MgCa2O3 [Immm] by DFT (r2SCAN) => gap slope with pressure -1.9 meV/GPa, calculated gap slope with log volume 0.24 eV, hydrostatic bulk modulus 127 GPa